{"formula": "removal of one chlorine atom from an isolated SiFCl molecule to leave SiF", "xc": "CCSD(T)//ωB97X-D3(BJ)", "remark": "not checked against measurements", "bond dissociation energy at 0 K [eV]": 4.62}
{"formula": "V_O in a-In-Ga-Zn-O (In:Ga:Zn = 3:2:1)", "case": "S2 (174-atom structural model)", "xc": "r2SCAN", "remark": "a learned potential made the glass; not checked against measurements", "average energy across every O site after local relaxation only, relative to the most stable form found, +2 charge state [eV]": 1.51, "site-to-site standard deviation of the energy across all O sites, charge state +2, local relaxation only [eV]": 0.65}
{"formula": "Si₃₂P₄O₇₄ model of phosphosilicate glass with one phosphorus atom per eight silicon atoms", "case": "reaction P=O + H2O → P(OH)-OH of one molecule with one P=O bond, at one 1.46 Å bond picked as typical, with the attacked P bonded to 4 O, and the double bond's O to 1 P", "xc": "rev-vdW-DF2 on r²SCAN+rVV10 geometries", "remark": "barely checked against measurements; the glass is a bond-switching model; probably about 0.2 eV too low, to judge by coupled cluster on molecules", "ETS (vs. free gas + empty glass) [eV]": 0.98, "activation energy Ea from the lowest-energy pre-reaction state at the bond [eV]": 1.54}
{"formula": "reduced-density amorphous InGaZnO₄ (ρ = 5.53 g cm⁻³)", "case": "Zn atom (bonded to 4 O; 3.55 Å from the defect) at interstitial H (charge +1; as a hydroxyl; nearest metals Zn at 2.4 Å, Ga at 2.5 Å, Ga at 2.5 Å, In at 2.6 Å and In at 3.0 Å)", "xc": "LAK on r²SCAN geometries", "remark": "such values missed their lab check; a learned potential made the glass", "⁶⁷Zn quadrupolar coupling constant C_Q [MHz]": 20.2}
{"formula": "bulk o-Hf₀.₅Zr₀.₅O₂ (space group Pca2_1)", "case": "ordered alloy, at +1% biaxial strain in its (001) plane", "xc": "RPBE on r²SCAN+rVV10 geometries", "remark": "not checked against measurements", "calculated VBM–CBM gap [eV]": 4.12}
{"formula": "bare molybdenum(110)", "case": "Mo(CO)6 adsorbed on a full inhibitor layer of butylamine (bound by BuNH2 → C4H10N* + ½ H2; 5.9 per nm²), less one molecule per cell,, in-plane cell area 1.54 nm²", "xc": "r²SCAN+rVV10", "remark": "it binds more strongly between the inhibitors; its electronic state is in doubt", "d(O_mol···H_inh), shortest [angstrom]": 2.58, "z-position of the precursor Mo relative to the top heavy atom of the undisturbed layer [angstrom]": 2.1, "Bader net charge of the adsorbate [e]": -0.07}
{"formula": "HfO2", "case": "recoiling O atom, monoclinic baddeleyite structure, axes a < b < c, β = 99°, bonded to 3 Hf, 192-atom cell at 0 K, kicked about 3° off the line of one of its bonds, away from that neighbour, 33° from pointing at a bonded neighbour, 112° from the c axis, on a line that passes 1.0 Å from the O atom 2.3 Å ahead, one trajectory after a recoil of 29.7 eV", "xc": "r²SCAN molecular dynamics", "potential energy relative to the perfect crystal at 312.86 fs [eV]": 13.10, "potential energy relative to the perfect crystal at 470.36 fs [eV]": 11.44}
{"formula": "gas-phase reaction Zn(OtBu)2 → Zn(OH)(OtBu) + Me2C=CH2", "xc": "ωB97M-V//PBE0-D3(BJ)", "remark": "not checked against measurements", "ΔH_rxn at 298 K [kJ/mol]": 59.3, "Gibbs free energy change of the reaction at 298 K and 1 bar [kJ/mol]": 2, "Gibbs free energy change of the reaction at 500 K and 1 bar [kJ/mol]": -39, "Gibbs free energy change of the reaction at 700 K and 1 bar [kJ/mol]": -80}
{"formula": "rutile TiO2 with 2 Al for Ti and 1 O vacancy in 8 formula units", "case": "lowest arrangement found, (110) film strained 50% of the way to the lattice of MoO2, space group Cm, the ideal rutile cell's axes a ≤ b, single domain at 0 K and fixed strain", "xc": "LDA", "remark": "the same calculation in r2SCAN+rVV10 missed its lab check; the cell is polar, so this may be a frozen ferroelectric's response; undoped rutile TiO2 comes out much too soft", "lowest principal static dielectric constant": 43.1, "intermediate principal static relative permittivity": 51.7, "highest principal value of the static permittivity tensor": 102}
{"formula": "(0001) face of bare ruthenium", "case": "ordered monolayer of the carboxylic acid C11H5F17O2 (R-COOH → RCOO* + ½ H2, R = 1H,1H,2H,2H-perfluorodecyl), coverage 3.17 molecules nm⁻², 2 per surface cell", "xc": "BEEF-vdW on rev-vdW-DF2 geometries", "remark": "not checked against measurements", "SAM formation energy per molecule vs the unfunctionalized surface and gas-phase precursor (negative if exothermic) [eV]": -1.87, "bare-surface work function Φ0 [eV]": 5.23}
{"formula": "the reaction CNH2* → NH2* + C* on Si-terminated PtSi(011) (axes b < a < c)", "xc": "RPBE//rev-vdW-DF2", "remark": "the surface itself rearranges; a much lower path may exist", "activation energy from the adsorbed reactant [eV]": 1.87}
{"formula": "Nb", "sg": "Im-3m", "case": "free-standing 0.63 nm diameter [110] nanowire, 8 atoms per repeat, 300 K, current along the wire", "xc": "PBEsol on rescaled r²SCAN geometries", "remark": "not checked against measurements; very sensitive to the Fermi level", "G_ball (ΔEF = -0.2 eV) [G₀]": 6.43, "G_ball (ΔEF = -0.1 eV) [G₀]": 5.10, "G_ball (ΔEF = +0.1 eV) [G₀]": 4.62, "G_ball (ΔEF = +0.2 eV) [G₀]": 5.74}
{"formula": "fluorinated wurtzite ZnO(101̄0) with 11.9 F/nm²", "case": "reaction Zn* + 2 F* + 2 iPrOH(g) → Zn vacancy + Zn(OiPr)2(g) + 2 HF(g) at a top Zn atom (originally bonded to 4 F and 1 O), 1.34 nm² slab cell", "xc": "ωB97M-V//r²SCAN+rVV10", "remark": "r2SCAN+rVV10 missed its lab check on which materials etch; the surface is metastable, as it has a lower form", "ΔE_rxn per atom removed (overall reaction) [eV]": 3.35}
{"formula": "Si(100)-(2×1):H with one H per dimer atom", "case": "reaction Si-H* + SiH2I2 → Si-I* + SiH3I, in-plane cell area 1.18 nm²", "xc": "optB88-vdW//r²SCAN+rVV10", "remark": "r2SCAN+rVV10 missed its lab check on barriers", "activation barrier relative to the adsorbed state [eV]": 1.34, "ETS − E(separated reactants) [eV]": 0.84}
{"formula": "production of OH⁻ plus MoO(OH) by dissociative attachment of a free electron to vapor-phase MoO(OH)₂", "xc": "B2GP-PLYP-D3(BJ)//ωB97X-D3(BJ)", "remark": "not checked against measurements; a ground state's spin is unsure", "thermodynamic threshold (T = 0 K) [eV]": 2.66}
{"formula": "4H-silicon carbide", "sg": "P6₃mc", "case": "Hᵢ-Hᵢ complex, 4H polytype, charge -1, spin 1/2, about C1 symmetry, nucleus: Si with 4 C at 1.88 to 1.89 Å, 3.95 Å from the atom with the most spin", "xc": "HSE06", "remark": "this charge is never the stable one", "Voronoi spin population of the atom [electrons]": 0.017, "s-orbital spin population in the atom's PAW sphere [electrons]": 0.003, "p-orbital spin population in the atom's PAW sphere [electrons]": 0.010, "d-orbital spin population in the atom's PAW sphere [electrons]": 0.001}